GaAlO$_{3}$ (gallium aluminum oxide) in Cm, monoclinic by LDA → electron effective mass 0.30 m₀
MgZn5O6 in P3m1, +1% biaxial strain in the (0001) plane by PBEsol → electron effective mass 0.18 m₀
Mg$_{4}$SnSiO$_{8}$ in P3m1, trigonal by r²SCAN → electron effective mass 0.45 m₀
Ti2GeO6 in C2 by PBEsol (remark: doubtful) → electron effective mass 1.98 m₀
BVO$_{4}$ in I$\bar{4}$, tetragonal, at 6 GPa by r²SCAN (remark: doubtful) → electron effective mass 2.70 m₀
MgSc$_{2}$HfO$_{6}$ (magnesium scandium hafnium oxide) in Imm2, orthorhombic by PBEsol → electron effective mass 0.79 m₀
W$_{3}$MoS$_{4}$Se$_{4}$ in Pm, monoclinic, uniaxially strained by -1.5% along [010] by r2SCAN+rVV10 (remark: doubtful) → electron effective mass 0.59 m₀
YbMg$_{2}$SbBi in P3m1, trigonal, -2.25% uniaxial deformation along [0001], cell otherwise fixed by SCAN → electron effective mass 0.25 m₀
Li$_{2}$BiSbO$_{4}$ in Pmma, orthorhombic by mBJ → electron effective mass 0.32 m₀
MgGe$_{2}$O$_{5}$ in Cmcm, orthorhombic, at 5 GPa by PBEsol → electron effective mass 0.32 m₀
Mg$_{6}$ZnO$_{7}$ (magnesium zinc oxide) in R$\bar{3}$m, rhombohedral by PBEsol → electron effective mass 0.42 m₀
LaCuNCl in R3m, rhombohedral by PBE (remark: doubtful) → electron effective mass 0.82 m₀
La$_{2}$ScAlO$_{6}$ (lanthanum scandium aluminum oxide) in P4/mmm, tetragonal, at 3 GPa by r²SCAN → electron effective mass 0.58 m₀
jadeite (NaAlSi$_{2}$O$_{6}$) by r²SCAN → electron effective mass 0.44 m₀
Sn$_{3}$BrI$_{5}$ in P3m1, trigonal by rVV10 → electron effective mass 0.39 m₀
ZnCdSi$_{2}$O$_{6}$ in Cm, monoclinic, ε$_{biax}$ = +1.5% in the (010) plane by PBEsol → electron effective mass 0.29 m₀
2H-WSSe, ε$_{biax}$ = +1% in the (0001) plane by r²SCAN → electron effective mass 0.51 m₀
LaScSi$_{2}$O$_{7}$ in C2, monoclinic by revPBE → electron effective mass 2.47 m₀
CsAu$_{3}$SbCl in P3m1, trigonal by PBE → electron effective mass 0.22 m₀
ordered Ge$_{0.5}$Si$_{2.5}$N$_{4}$ in Pm, monoclinic, ε$_{biax}$ = -3% in the (001) plane by LDA → electron effective mass 0.74 m₀
SiGeO4 in Pmn21 by RPBE → electron effective mass 0.35 m₀
MgMnSe$_{2}$ (magnesium manganese selenide) in P$\bar{4}$m2, tetragonal by TPSS → electron effective mass 1.08 m₀
Zn2SnGeO6 in R3, +1.6% biaxial strain in the (0001) plane by vdW-DF-cx → electron effective mass 0.19 m₀
wurtzite magnesium monoxide in P6$_{3}$mc, hexagonal, [1$\bar{1}$00]–[0001] shear strain: +1.8% by PBEsol+D3 → electron effective mass 0.32 m₀
chalcopyrite LiGaTe2 in I-42d by r²SCAN (remark: doubtful) → electron effective mass 0.54 m₀
Y$_{3}$AlO$_{6}$ (yttrium aluminum oxide) in Cm, monoclinic, ε$_{biax}$ = +1.2% in the (001) plane by PBE → electron effective mass 0.45 m₀
GeSi2O6 in C2, +3% biaxial strain in the (001) plane, other dimensions held by PBEsol → electron effective mass 0.53 m₀
In2GaAlP4 in P3m1 by PBE → electron effective mass 0.11 m₀
Sc2BiSbSe4Te2, sheet, +2% biaxial strain in its plane by PBEsol → electron effective mass 0.16 m₀
BaPbTi$_{2}$O$_{6}$ (barium lead titanium oxide) in Pmm2, orthorhombic, ε$_{biax}$ = +3% in the (001) plane by PBE (remark: doubtful) → electron effective mass 0.74 m₀
MgCd$_{2}$ZnTe$_{4}$ (magnesium cadmium zinc telluride) in I$\bar{4}$, tetragonal by PBE → electron effective mass 0.09 m₀
ordered Mg$_{0.25}$Zn$_{0.75}$Se in P3m1, trigonal by PBEsol → electron effective mass 0.10 m₀